Simulation summary

| Formula | Space group | Case | Method | Result |
|---|---|---|---|---|
| Li₃AcBi₂ | P3̄m1 | - | SevenNet-l3i5 (machine-learned potential) | compression modulus 36 GPa |
| Zr₃AlO | Cmcm | ε_biax = +1% in the (001) plane | hybrid DFT (HSE06) | density of states within about 0.2 eV of the Fermi energy 0.412 states/eV per atom; energy relative to the unstrained structure 2.722 meV atom⁻¹; half-trace of the in-plane stress tensor (compression negative) 2.537 GPa |